Simulation summary

Compound & Symmetry & System & Functional & Remark & Conduction band minimum below the vacuum level [eV] & measured \\
\hline
lautite (CuAsS) & Pnma & (100) face, thickness t = 16.9 Å & r2SCAN+SOC & - & 4.21 & - \\
Bi$_3$SbTe$_6$ & Cm & two-dimensional structure, 2L & r2SCAN & doubtful & 4.35 & - \\
Pt$_2$SnS$_6$ & - & two-dimensional structure & HSE03 & - & 4.43 & - \\
HfO$_2$ & - & (101)-oriented slab, around 9 angstroms thick, outermost oxygen swapped out for sulfur & HSE06@PBE & - & 4.11 & - \\
ordered Sn$_{0.5}$Si$_{0.5}$O$_2$ & I4$_1$/amd & (110) face, thickness t = 7.0 Å & HSE06@PBE & - & 5.89 & - \\
marcasite-type OsP$_2$ & - & (010) face, thickness t = 8.8 Å & PBE & - & 5.11 & - \\
ordered In$_{0.5}$Ga$_{0.5}$N & - & (010)-oriented slab, ca. 12 Å thick, in the ordered crystal's own setting & LDA & - & 4.95 & - \\
rock-salt PbSe & Fm-3m & (001) surface, 15.6 Å film & r2SCAN & - & 3.59 & PbSe (Fm-3m): electron affinity = 4.2 eV \\